{"compound": "chlorine at the [1-10] tilt Σ11 (113) symmetric coincidence-site-lattice grain boundary in FCC Ag", "system": "most stable interstitial segregation site, A = 0.70 nm² per solute atom", "method": "DFT-r2SCAN", "remark": "this method missed its lab check", "impurity segregation energy with respect to the substitutional position in bulk Ag (negative = attractive) [eV]": 1.09}